* interstitial molybdenum impurity in amorphous hydrogenated carbon (a-C:H, 36% H), mean over cells' lowest sites: HSE06 on r2SCAN geometries (remark: not checked against measurements; the glass is a bond-switching model; charge or spin leaves the guest in some cells; inside a band) transition level above valence band (+2/+1) -0.85 eV
* complex of hydrogen with a Si dangling bond (back-bonded to 2 Si + 1 O) in the near-interface region of HfO₂ on Si(001), 0.6 Å into the Si from interface 2, the lower (001) face of Si against HfO2: HISS (remark: one site in one model; a lower structure may be missing; the same calculation in HSE06 missed its lab check) passivation reaction energy (negative if exothermic) exchanging atoms with H2 molecules (Fermi level at mid-gap of Si) -1.39 eV
* diamond cubic silicon (Fd-3m), Er_Si defect: r²SCAN (remark: may be far off, from a poor partition) Bader charge of the Er atom (defect charge +1) 1.49 e, Bader charge of the Er atom (defect charge 0) 1.53 e, Bader charge of the Er atom (defect charge -1) 1.55 e
* α-quartz silicon dioxide, Ge hopping between interstitial positions, path: the lowest for long-range travel along one line, charge +2: GGA-PBEsol (remark: not checked against measurements) migration barrier 0.15 eV, migration volume (positive if pressure raises the barrier) -0.4 Å³, slope of the migration barrier with tensile biaxial strain in the (001) plane 0 meV/%, slope of the migration barrier with tensile strain under uniaxial stress along [100] (minimum over orientations) -34 meV/%, slope of the migration barrier with tensile strain under uniaxial stress along [100] (maximum over orientations) 18 meV/%
* monoclinic HfO2 (P21/c), As on Hf's site, charge -2, spin 1/2, about C1 symmetry, nucleus: O with 2 Hf at 1.96 to 1.97 Å, 2.6 Å from the atom with the most spin: r2SCAN on HSE06 geometries (remark: this charge is never the stable one) quadrupole coupling eQVzz/h of ¹⁷O 0.94 MHz, net spin on the atom (in its Voronoi cell) 0.041 electrons
* a-SiCN:H with 39 at.% H (modeled as Si₃₆N₂₂C₂₈H₅₄), reaction Si-C + NH3 → Si-NH2 + H-C of one molecule with one Si-C bond, at one 1.96 Å bond picked for a low transition state, with the attacked Si bonded to 1 N and 3 C, and the leaving C to 1 H and 3 Si at angles of 102°, 111° and 121° to the bond: rev-vdW-DF2 on r2SCAN+rVV10 geometries (remark: barely checked against measurements; the glass is a bond-switching model; probably about 0.2 eV too low, to judge by coupled cluster on molecules) transition-state energy (relative to the free gas and the empty glass) 0.69 eV, activation barrier (from the molecule's lowest state beside the bond) 1.00 eV
* gaseous ZnEt2(SMe2)⁺, doublet, cation of: (dimethyl sulfide)diethylzinc: ωB97X-D3(BJ) Hirshfeld charge on the Zn atom 0.48 e, least positive Hirshfeld charge on one ethyl ligand -0.09 e, most positive Hirshfeld charge on one ethyl ligand 0.19 e, Hirshfeld charge on the dimethyl sulfide ligand 0.43 e, Hirshfeld spin population on the Zn atom 0.12, lowest Hirshfeld spin population on one ethyl ligand 0.12
* SiF₄* on Si-terminated C54-TiSi₂(111): optB88-vdW//rev-vdW-DF2 (remark: the same calculation in rev-vdW-DF2 missed its lab check) adsorption energy (negative if bound) -0.27 eV, formation energy (against HF(g), SiH4(g) and H2(g)) -5.62 eV
* Si–O bond cleavage in Si(OSiH₃)₂F-OSiH₃ (a cluster model of SiO₂) by F⁻ in aqueous solution, 3 further explicit waters, etchant at 1 mol/L, associative path: PBE0-D3(BJ)/SMD//B3LYP-D4 (remark: this method missed its lab check) Gibbs energy barrier at 25 °C (largest rise from the reactants or any minimum reached first) 82.0 kJ/mol, log10 of the Eyring rate per bond in s⁻¹ (25 °C, 1 mol/L of etchant) -1.6
* P4mm BaTiO₃(001) ferroelectric capacitor with SrO-terminated SrRuO₃(001) top and bottom electrodes in short circuit, 17 cation planes thick, ending in TiO2, cubic perovskite SrRuO3 strained to fit the film, abrupt single-domain model, with Al in place of all the outermost cations at its top interface, polarized toward the top interface, reached by spontaneous reversal from the opposite polarity: r2SCAN+rVV10 (remark: not checked against measurements; sensitive to spin) electric displacement field in the film's middle 34.8 μC/cm²
* surface reaction PtCl_ads → Pt_ads + Cl_ads on the Si termination of PtSi(011) (cell parameters b < a < c): harmonic transition-state theory on r2SCAN+rVV10//rev-vdW-DF2 (remark: the same calculation in rev-vdW-DF2 missed its lab check on barriers; an earlier saddle may be higher) log10 of the forward rate constant in s⁻¹ (200 °C) 7.1, log10 of the forward rate constant in s⁻¹ (300 °C) 7.9, log10 of the forward rate constant in s⁻¹ (400 °C) 8.5, log10 of the backward rate constant in s⁻¹ (300 °C, per site at unit coverages) 4.9
* tetragonal (P42/nmc) Hf0.5Zr0.5O2 with Ga on 3.12% of the cation sites and F on 1.56% of the anion sites, stress-free, one quasi-random Zr16Hf15GaO63F cell: r²SCAN (remark: the same calculation in r2SCAN+rVV10 missed its lab check; the tetragonal cell has distorted in this method) energy relative to the polar Pca21 phase 38.7 meV per formula unit